DFT results

According to rev-vdW-DF2, the O penetration TS at IrAl(110) (Al/Ir-terminated) (O coverage 5.9 nm⁻² (3 per cell), least strongly bound atom between its lowest-energy surface and subsurface (depth ≤ 2.15 Å) sites, others stay on the surface) (remark: the saddle leads to a state with another adatom moved) has a shortest O–Al distance of 1.85 Å.